DFT results

With HSE06, we obtain for the point defect Se_{As} (site 6 of 6) in GaAlBAs3 in Pm (1 out of 24) a substitution energy of 1.16 eV. Calculations on the point defect S_{N} (next to 4 Hf, 1 Mo and 1 Ti) in Hf2TiMoN2 in Amm2 (1 out of 8) with r2SCAN (remark: doubtful) yield a substitution energy of 2.39 eV. With PBEsol, we obtain for the point defect C_{N} in Ba2PdCuN in P4/mmm (1 out of 6) a substitution energy of 2.28 eV. Calculations on the point defect Te_{P} (site 1 of 2) in Al5P2As2Sb in Cm (1 out of 10) with HSE06 (remark: doubtful: it includes the strain energy of another functional's geometry) yield a substitution energy of 1.50 eV. Calculations on the point defect As_{Sb} (site 2 of 3) in Y6Sb5Se in C2/m (1 out of 15) with LDA (remark: doubtful: it includes the strain energy of another functional's geometry) yield a substitution energy of -0.68 eV. With r2SCAN, we obtain for the point defect Zn_{Cu} in Sc3Cu3SiGe2 in P31m (1 out of 9) a substitution energy of 0.24 eV. Calculations on the point defect N_{O} in Sr2CuO2Cl in R-3m (1 out of 8) with r2SCAN yield a substitution energy of 4.87 eV. Calculations on the point defect Li_{Al} in NiAs-type AlAs in P6_3/mmc (1 out of 18) with MACE-MPA-0 (machine-learned potential) yield a substitution energy of -0.12 eV. With SCAN, we obtain for Se substituting for S (next to 1 Hf, 1 Sn and 1 Zr) in HfZrSn2S8 in C2/m (1 in 16) (remark: doubtful: it includes the strain energy of another functional's geometry) a substitution energy of 0.35 eV. Calculations on the point defect Hg_{Cu} in K4Cu2SbBi in Amm2 (1 out of 8) with MACE-MPA-0 (machine-learned potential) yield a substitution energy of -0.23 eV. With optB86b-vdW, we obtain for the point defect Zn_{Fe} in HfFe6Ge4Si2 in P6/mmm (1 out of 18) (remark: doubtful: it includes the strain energy of another functional's geometry) a substitution energy of 1.02 eV. Calculations on the point defect Ga_{Zn} in ZnGeO3 in Pnma (1 out of 8) with r²SCAN+D3(BJ)-ATM+SOC (remark: doubtful) yield a substitution energy of 1.27 eV.